PBEsol ΔSCF on r2SCAN+rVV10 geometries predicts that a surface Ge atom (bonded to 3 Ge, and to N of the adsorbate; 0.6 Å below the adsorbate-free surface's top heavy atom) beside intact adsorbed HNMe2 on bare Ge(100), with buckled dimers (p(2×2)) (coverage 0.78 per nm²) (remark: a 3p hole stands in for the 3d one) has a core-level Ge 3d5/2 binding energy (from the vacuum level of the adsorbate-free surface, calibrated to one measured line) of 34.15 eV and a core-level Ge 3d5/2 binding-energy shift (relative to the substrate's own line) of 0.33 eV.